Task: estimate the DFT-r2SCAN result for La₂Ni₂Zn intermetallic [Immm].
Answer: ρa(300 K) 56 μΩ-cm, 300 K resistivity in the b direction 82 μΩ-cm and resistivity parallel to c at 300 K 120 μΩ-cm

Task: estimate the DFT-r2SCAN result for HoCuGe (holmium copper germanide) [P6₃mc].
Answer: ρa(300 K) 27 μΩ-cm and resistivity parallel to c at 300 K 87 μΩ-cm

Q: What does DFT-r2SCAN give for HfPtAl [P-62m]?
A: The ρa(300 K) is 110 μΩ-cm and the resistivity parallel to c at 300 K is 33 μΩ-cm.

Task: estimate the DFT-r2SCAN result for Pt2Te3 [R-3m].
Answer: ρa(300 K) 20 μΩ-cm and resistivity parallel to c at 300 K 75 μΩ-cm